Calculated properties

[PBEsol on HSE06 geometries] m-hafnium dioxide, substitutional bismuth on the hafnium site, charge 0, spin 1/2, about C1 symmetry, nucleus: Hf with 7 O at 2.03 to 2.24 Å, 3.93 Å from the atom with the most spin (remark: this charge is never the stable one; the isotropic part lacks core polarization): isotropic hyperfine coupling constant of ¹⁷⁷Hf = 4.32 MHz, ¹⁷⁷Hf dipolar HFC A_dip (A∥ = A_iso + 2A_dip) = 1.05 MHz